Sc5Cl4F11 (space group P4/mmm, No. 123) by r²SCAN → net magnetic moment μ 0.00 μ_B/atom
α-BeSO4 by an optimally tuned hybrid (PBE-based) → calculated difference between the minimum direct gap and the fundamental gap with the optimally tuned hybrid functional 0.22 eV, tuned fraction of short-range exact exchange 38.5 %, Wannier spread Ω of the orbital used for tuning 1.32 Å²
GaZn2NaSe4 (space group R-3m, No. 166) by r²SCAN+rVV10 → calculated band-gap energy 1.42 eV
Al2Co2Cs4O9 (space group P-3, No. 147) by r²SCAN+U → calculated band-gap energy 1.70 eV
LaSeI (space group P63/mmc, No. 194) by HSEsol → formation energy from the elements -1.79 eV atom⁻¹
CaFe2PdO5 (space group P4/mbm) by r²SCAN → net magnetic moment μ 0.00 μ_B/atom
TaCsCl6 (space group C2/c, No. 15) by r²SCAN → atomic volume 30.1 Å³/atom
AuZnRbSe2 (space group Cmme, No. 67) by HSEsol → calculated direct gap Eg^dir 2.38 eV, density 6.18 g/cm3, ΔE vs. competing phases 7 meV per atom
InAl3Te6 (space group P1) by r²SCAN → net magnetic moment μ 0.00 μ_B/atom
Rb2AsTe3 (space group P-1, No. 2) by r²SCAN+rVV10 (remark: the crystal is unstable) → exothermicity of the O2 uptake reaction 5.14 eV per molecule
PtCaH6 (space group F-43m, No. 216) by r²SCAN → density 4.48 g/cm3, E_coh 3.20 eV atom⁻¹
V2InRb3O8 (space group P-3m1, No. 164) by r²SCAN → atomic volume 16.7 Å³/atom
Zr3Cd2Bi2S11 (space group P-3m1, No. 164) by r²SCAN+rVV10 → formation energy from the elements -1.16 eV atom⁻¹
MnAsO4 (space group Cmcm, No. 63) by r²SCAN → density 4.63 g/cm3, E_coh 4.54 eV atom⁻¹
MnCdO2 (space group C2/m, No. 12), start: HSE06 by spin-polarised G₀W₀@HSE06 → energy of the lowest unoccupied d state relative to the CBM (G0W0 on HSE06) 4.68 eV
RbRuCl6 (space group R-3) by r²SCAN+rVV10 → net magnetic moment μ 0.00 μ_B/atom